With r²SCAN, we obtain for trigonal Sr₃Ca₃IrPt₂ (P3m1, no. 156) a magnetic moment per atom of 0.00 μ_B/atom.
With r²SCAN, we obtain for orthorhombic K₂NaAlO₃ (Cmme, no. 67) a magnetic moment per atom of 0.00 μ_B/atom.
Calculations on trigonal AcInI (P3̄m1, no. 164) with vdW-DF-cx yield a magnetic moment per atom of 0.00 μ_B/atom.
With r²SCAN, we obtain for cubic Ca₆Sn₂ON (Fm3̄m, no. 225) a magnetic moment per atom of 0.00 μ_B/atom.
Calculations on SnS2 (Fd-3m) with r2SCAN+rVV10 yield a magnetic moment per atom of 0.00 μ_B/atom.
Calculations on tetragonal Th₃S₂ (I4/mmm, no. 139) with PBE yield a magnetic moment per atom of 0.00 μ_B/atom.
Calculations on monoclinic Sr₂CaTeO₆ (P2₁/c, no. 14) with r²SCAN yield a magnetic moment per atom of 0.00 μ_B/atom.
With r²SCAN, we obtain for K2ZnF4 (Fd-3m) a magnetic moment per atom of 0.00 μ_B/atom.
With r²SCAN, we obtain for Gd2Co2I (P-6m2) (remark: the magnetic order is undecided) a magnetic moment per atom of 0.00 μ_B/atom.
With r2SCAN+rVV10, we obtain for CsZr2P3 (P-3m1) a magnetic moment per atom of 0.00 μ_B/atom.
Calculations on CaLuInO4 (Imma) with r²SCAN yield a magnetic moment per atom of 0.00 μ_B/atom.
With r²SCAN, we obtain for rhombohedral BaTa₂V₂O₁₁ (R3̄m, no. 166) a magnetic moment per atom of 0.00 μ_B/atom.
Calculations on rhombohedral SrCeN₂ (R3̄m, no. 166) with HSE06 yield a magnetic moment per atom of 0.00 μ_B/atom.
With r²SCAN, we obtain for Hf2GaSb3 (P-4m2) a magnetic moment per atom of 0.00 μ_B/atom.
Calculations on LiPbF3 (R3m) with r²SCAN yield a magnetic moment per atom of 0.00 μ_B/atom.
With r²SCAN, we obtain for hexagonal MgTaN₂ (P6₃/mmc, no. 194) (remark: the magnetic order is undecided) a magnetic moment per atom of 0.18 μ_B/atom.
Calculations on orthorhombic Mg₂AlO₂(BO₃) (Pbam, no. 55) with r²SCAN yield a magnetic moment per atom of 0.00 μ_B/atom.
Calculations on gamma-lithium aluminate with r²SCAN yield a magnetic moment per atom of 0.00 μ_B/atom.
With r²SCAN, we obtain for orthorhombic Pd₃Bi (Pmma, no. 51) a magnetic moment per atom of 0.00 μ_B/atom.
Calculations on cubic TlBi (Pm3̄m, no. 221) with r²SCAN yield a magnetic moment per atom of 0.00 μ_B/atom.
With HSE06, we obtain for orthorhombic CaMg₂F₆ (Pnma, no. 62) a magnetic moment per atom of 0.00 μ_B/atom.
With r²SCAN, we obtain for monoclinic Rb₂Si₃B₂O₁₀ (Cc, no. 9) a magnetic moment per atom of 0.00 μ_B/atom.
With r2SCAN+rVV10, we obtain for cubic Hg₃Se₂F₂ (I2₁3, no. 199) a magnetic moment per atom of 0.00 μ_B/atom.
Calculations on tetragonal HfNbC₂ (P4/mmm, no. 123) with r²SCAN yield a magnetic moment per atom of 0.00 μ_B/atom.
Calculations on hexagonal AcGaSi (P6̄m2, no. 187) with r²SCAN yield a magnetic moment per atom of 0.00 μ_B/atom.
With HSE06+D3, we obtain for wurtsalt ZnZrN₂ a magnetic moment per atom of 0.00 μ_B/atom.
Calculations on Sc2Rh3Pb (P4/mmm) with r2SCAN+rVV10 yield a magnetic moment per atom of 0.00 μ_B/atom.
With r²SCAN, we obtain for wolframite-type indium tantalate a magnetic moment per atom of 0.00 μ_B/atom.
With r2SCAN+rVV10, we obtain for monoclinic Ce₇N₈Te₂ (C2/m, no. 12) a magnetic moment per atom of 0.00 μ_B/atom.
Calculations on tetragonal Ca₂MgGe₂O₇ (P4̄2₁m, no. 113) with r²SCAN yield a magnetic moment per atom of 0.00 μ_B/atom.
With r²SCAN, we obtain for orthorhombic Zn₃MoN₄ (Pmn2₁, no. 31) a magnetic moment per atom of 0.00 μ_B/atom.
Calculations on monoclinic Pt₇AuO₁₆ (C2/m, no. 12) with r²SCAN (remark: the magnetic order is undecided) yield a magnetic moment per atom of 0.04 μ_B/atom.